Compound & System & Method & Remark & Solute binding energy relative to a substitutional site in bulk Cu, negative if bound [eV] \\
\hline
Ta solute at the Σ3 (112)[1$\bar{1}$0] STGB in fcc Cu & substituting for Cu on the boundary plane, one solute atom per 0.63 nm² & DFT-r2SCAN & this method missed its lab check & -0.03 \\